{"compound": "Sr3Ca4Zn", "space_group": "P4/mmm", "method": "r2SCAN", "log-log slope of magnetic moment versus volume": -0.57, "bulk modulus under hydrostatic loading [GPa]": 17.1}